Computed values

r²SCAN gives interstitial H in the Al2O3/Ge(001) interface region (0.7 Å into the amorphous Al2O3 from interface 1, the upper (001) face of Ge against Al2O3, bonded to 1 O at charge +1, bonded to 1 O at charge -1) (remark: one site in one model; includes a wider rearrangement of the stack; the H stays a proton, with its electrons on the stack's own atoms; its depth differs with its charge; the same calculation in HSE06 missed its lab check) a defect level (+1/-1) above EV of germanium of 0.18 eV. TASK gives an H-decorated regular Ge-Ge bond near the GeO2/Ge(001) interface (in the germanium, 1.1 Å away from interface 1) (remark: one site in one model; one charge is only metastable; the passivant doesn't stay bonded at the defect; the defect moves or rebonds away from this site; includes a wider rearrangement of the stack; the same calculation in HSE06 missed its lab check) a defect level (+1/0) above EV of germanium of -0.18 eV, a defect level (+1/-1) above EV of germanium of -0.13 eV and a defect level (0/-1) above EV of germanium of -0.09 eV. TASK predicts that interstitial H in the SiO2/Ge(001) interface region (depth of 1.0 Å in amorphous SiO2 from interface 2, 1 O neighbor(s) in charge state +1, 1 O neighbor(s) in charge state -1) (remark: one site in one model; the H stays a proton, with its electrons on the stack's own atoms; the same calculation in HSE06 missed its lab check) has a defect level (+1/0) above EV of germanium of 0.13 eV. r²SCAN gives a (V_O + 2F) defect near the interface of HfO2 with the Ge(001) substrate (0.4 Å inside the amorphous HfO2 layer from interface 1, the top (001) Ge face) (remark: one site in one model; one charge is only metastable; includes a wider rearrangement of the stack; the same calculation in HSE06 missed its lab check) a defect level (0/-1) above EV of germanium of 0.59 eV, a defect level (0/-2) above EV of germanium of 0.52 eV and a defect level (-1/-2) above EV of germanium of 0.44 eV.